Ir2Ni (Immm) was studied in PBEsol + spin-orbit coupling, where its electron–phonon mass-enhancement parameter λ equals 0.34, its proportion of the total e-ph coupling strength λ carried by the three lowest-lying branches equals 41 %, its superconducting transition temperature equals 0.00 K, its superconducting critical temperature Tc (anisotropic calculation) equals 0.00 K, its renormalized Sommerfeld coefficient γ0(1 + λep) equals 9.6 mJ/(K² mol of formula units) and its N_↑(EF) + N_↓(EF) equals 1.02 per eV per atom.

Ti2GeSi3 (Pmmn) was studied in r2SCAN meta-GGA, where its electron–phonon mass-enhancement parameter λ equals 0.17, its proportion of the total e-ph coupling strength λ carried by the three lowest-lying branches equals 11 %, its superconducting transition temperature equals 0.00 K, its superconducting critical temperature Tc (anisotropic calculation) equals 0.00 K, its renormalized Sommerfeld coefficient γ0(1 + λep) equals 3.7 mJ/(K² mol of formula units) and its N_↑(EF) + N_↓(EF) equals 0.22 per eV per atom.

Within r2SCAN meta-GGA, B2Ir2La3N3 (I4/mmm) is found to have an electron–phonon mass-enhancement parameter λ of 0.45, a proportion of the total e-ph coupling strength λ carried by the three lowest-lying branches of 17 %, a superconducting transition temperature of 0.82 K, a superconducting critical temperature Tc (anisotropic calculation) of 1.3 K, a McMillan Tc of 1.0 K and an Allen-Dynes superconducting critical temperature of 1.1 K.

Within DFT (PBEsol), B4VY (Pbam) is found to have an electron–phonon mass-enhancement parameter λ of 0.13, a proportion of the total e-ph coupling strength λ carried by the three lowest-lying branches of 7 %, a superconducting transition temperature of 0.00 K, a superconducting critical temperature Tc (anisotropic calculation) of 0.00 K, a renormalized Sommerfeld coefficient γ0(1 + λep) of 2.6 mJ/(K² mol of formula units) and a N_↑(EF) + N_↓(EF) of 0.16 per eV per atom.

HfSb (P213) was studied in r2SCAN meta-GGA, where its electron–phonon mass-enhancement parameter λ equals 0.31, its proportion of the total e-ph coupling strength λ carried by the three lowest-lying branches equals 21 %, its superconducting transition temperature equals 0.00 K, its superconducting critical temperature Tc (anisotropic calculation) equals 0.00 K, its renormalized Sommerfeld coefficient γ0(1 + λep) equals 2.4 mJ/(K² mol of formula units) and its N_↑(EF) + N_↓(EF) equals 0.40 per eV per atom.

Within r2SCAN meta-GGA, CuAl (C2/m) is found to have an electron–phonon mass-enhancement parameter λ of 0.24, a proportion of the total e-ph coupling strength λ carried by the three lowest-lying branches of 45 %, a superconducting transition temperature of 0.00 K, a superconducting critical temperature Tc (anisotropic calculation) of 0.00 K, a renormalized Sommerfeld coefficient γ0(1 + λep) of 1.4 mJ/(K² mol of formula units) and a N_↑(EF) + N_↓(EF) of 0.23 per eV per atom.

Ge2Sc3 (P4/mbm) was studied in r2SCAN meta-GGA, where its electron–phonon mass-enhancement parameter λ equals 0.50, its proportion of the total e-ph coupling strength λ carried by the three lowest-lying branches equals 19 %, its superconducting transition temperature equals 1.4 K, its superconducting critical temperature Tc (anisotropic calculation) equals 2.8 K, its McMillan Tc equals 1.6 K and its Allen-Dynes superconducting critical temperature equals 1.6 K.

CdCu2 Laves phase (P63/mmc) was studied in r2SCAN meta-GGA, where its electron–phonon mass-enhancement parameter λ equals 0.29, its proportion of the total e-ph coupling strength λ carried by the three lowest-lying branches equals 16 %, its superconducting transition temperature equals 0.00 K, its superconducting critical temperature Tc (anisotropic calculation) equals 0.00 K, its renormalized Sommerfeld coefficient γ0(1 + λep) equals 3.1 mJ/(K² mol of formula units) and its N_↑(EF) + N_↓(EF) equals 0.34 per eV per atom.

InS4Sc8 (I4/m) was studied in r2SCAN meta-GGA, where its electron–phonon mass-enhancement parameter λ equals 0.17, its proportion of the total e-ph coupling strength λ carried by the three lowest-lying branches equals 13 %, its superconducting transition temperature equals 0.00 K, its superconducting critical temperature Tc (anisotropic calculation) equals 0.00 K, its renormalized Sommerfeld coefficient γ0(1 + λep) equals 12 mJ/(K² mol of formula units) and its N_↑(EF) + N_↓(EF) equals 0.33 per eV per atom.

GeLaRu (P4/nmm) was studied in r2SCAN meta-GGA, where its electron–phonon mass-enhancement parameter λ equals 0.57, its proportion of the total e-ph coupling strength λ carried by the three lowest-lying branches equals 39 %, its superconducting transition temperature equals 1.7 K, its superconducting critical temperature Tc (anisotropic calculation) equals 1.9 K, its McMillan Tc equals 1.9 K and its Allen-Dynes superconducting critical temperature equals 1.9 K.

Ba4PdZn3 (Pmm2) was studied in r2SCAN meta-GGA, where its electron–phonon mass-enhancement parameter λ equals 0.72, its proportion of the total e-ph coupling strength λ carried by the three lowest-lying branches equals 40 %, its superconducting transition temperature equals 1.7 K, its superconducting critical temperature Tc (anisotropic calculation) equals 1.8 K, its McMillan Tc equals 1.9 K and its Allen-Dynes superconducting critical temperature equals 1.9 K.

Within r2SCAN meta-GGA, CrB-type GeY (Cmcm) is found to have an electron–phonon mass-enhancement parameter λ of 0.32, a proportion of the total e-ph coupling strength λ carried by the three lowest-lying branches of 36 %, a superconducting transition temperature of 0.00 K, a superconducting critical temperature Tc (anisotropic calculation) of 0.00 K, a renormalized Sommerfeld coefficient γ0(1 + λep) of 2.7 mJ/(K² mol of formula units) and a N_↑(EF) + N_↓(EF) of 0.44 per eV per atom.

Within r2SCAN meta-GGA, Nb5N6 (P63/mcm) is found to have an electron–phonon mass-enhancement parameter λ of 1.17, a proportion of the total e-ph coupling strength λ carried by the three lowest-lying branches of 8 %, a superconducting transition temperature of 23 K, a superconducting critical temperature Tc (anisotropic calculation) of 23 K, a McMillan Tc of 23 K and an Allen-Dynes superconducting critical temperature of 25 K.

Within r2SCAN meta-GGA, ordered Hf0.25Ti0.75N (Pm-3m) is found to have an electron–phonon mass-enhancement parameter λ of 0.87, a proportion of the total e-ph coupling strength λ carried by the three lowest-lying branches of 25 %, a superconducting transition temperature of 14 K, a superconducting critical temperature Tc (anisotropic calculation) of 14 K, a McMillan Tc of 15 K and an Allen-Dynes superconducting critical temperature of 15 K.

Within DFT (PBEsol), Co5Ga (C2/m) is found to have a spin-resolved e-ph coupling parameter λ (minority spin) of 0.65 and a transport e-ph coupling strength of minority-spin electrons of 0.70.

Within r2SCAN meta-GGA, GeSbZr (P4/nmm) is found to have an electron–phonon mass-enhancement parameter λ of 0.37, a proportion of the total e-ph coupling strength λ carried by the three lowest-lying branches of 24 %, a superconducting transition temperature of 0.15 K, a superconducting critical temperature Tc (anisotropic calculation) of 0.16 K, a McMillan Tc of 0.17 K and an Allen-Dynes superconducting critical temperature of 0.17 K.

Within r2SCAN meta-GGA, CHf2Sn MAX phase is found to have an electron–phonon mass-enhancement parameter λ of 0.41, a proportion of the total e-ph coupling strength λ carried by the three lowest-lying branches of 20 %, a superconducting transition temperature of 0.42 K, a superconducting critical temperature Tc (anisotropic calculation) of 0.69 K, a McMillan Tc of 0.48 K and an Allen-Dynes superconducting critical temperature of 0.49 K.

Within PBEsol + spin-orbit coupling, PdPt2Sc4Zn (R-3m) is found to have an electron–phonon mass-enhancement parameter λ of 0.54, a proportion of the total e-ph coupling strength λ carried by the three lowest-lying branches of 45 %, a superconducting transition temperature of 0.81 K, a superconducting critical temperature Tc (anisotropic calculation) of 0.97 K, a McMillan Tc of 0.95 K and an Allen-Dynes superconducting critical temperature of 0.97 K.

Within r2SCAN meta-GGA, Mg3Rh4Si (I4/mmm) is found to have an electron–phonon mass-enhancement parameter λ of 0.15, a proportion of the total e-ph coupling strength λ carried by the three lowest-lying branches of 31 %, a superconducting transition temperature of 0.00 K, a superconducting critical temperature Tc (anisotropic calculation) of 0.00 K, a renormalized Sommerfeld coefficient γ0(1 + λep) of 6.9 mJ/(K² mol of formula units) and a N_↑(EF) + N_↓(EF) of 0.32 per eV per atom.

Within r2SCAN meta-GGA, AuGa2LaPt (P4/nmm) is found to have an electron–phonon mass-enhancement parameter λ of 0.70, a proportion of the total e-ph coupling strength λ carried by the three lowest-lying branches of 33 %, a superconducting transition temperature of 2.1 K, a superconducting critical temperature Tc (anisotropic calculation) of 2.1 K, a McMillan Tc of 2.3 K and an Allen-Dynes superconducting critical temperature of 2.4 K.

As measured, Ge2Ni2Sr (I4/mmm) has a superconducting temperature of 0.92 K (ThCr2Si2 type). Ge2Ni2Sr (I4/mmm) was studied in r2SCAN meta-GGA, where its electron–phonon mass-enhancement parameter λ equals 0.82, its proportion of the total e-ph coupling strength λ carried by the three lowest-lying branches equals 71 %, its superconducting transition temperature equals 3.4 K, its superconducting critical temperature Tc (anisotropic calculation) equals 3.7 K, its McMillan Tc equals 3.8 K and its Allen-Dynes superconducting critical temperature equals 4.0 K.

Pt5Sr (P6/mmm) was studied in r2SCAN meta-GGA, where its electron–phonon mass-enhancement parameter λ equals 0.33, its proportion of the total e-ph coupling strength λ carried by the three lowest-lying branches equals 31 %, its superconducting transition temperature equals 0.00 K, its superconducting critical temperature Tc (anisotropic calculation) equals 0.00 K, its renormalized Sommerfeld coefficient γ0(1 + λep) equals 9.5 mJ/(K² mol of formula units) and its N_↑(EF) + N_↓(EF) equals 0.51 per eV per atom.

Within PBEsol + spin-orbit coupling, Sc3Ir2PdSn3 (P-62m) is found to have an electron–phonon mass-enhancement parameter λ of 0.18, a proportion of the total e-ph coupling strength λ carried by the three lowest-lying branches of 35 %, a superconducting transition temperature of 0.00 K, a superconducting critical temperature Tc (anisotropic calculation) of 0.00 K, a renormalized Sommerfeld coefficient γ0(1 + λep) of 4.7 mJ/(K² mol of formula units) and a N_↑(EF) + N_↓(EF) of 0.19 per eV per atom.

Within r2SCAN meta-GGA, Hf5Sb3Zn (P63/mcm) is found to have an electron–phonon mass-enhancement parameter λ of 0.32, a proportion of the total e-ph coupling strength λ carried by the three lowest-lying branches of 10 %, a superconducting transition temperature of 0.00 K, a superconducting critical temperature Tc (anisotropic calculation) of 0.00 K, a renormalized Sommerfeld coefficient γ0(1 + λep) of 11 mJ/(K² mol of formula units) and a N_↑(EF) + N_↓(EF) of 0.41 per eV per atom.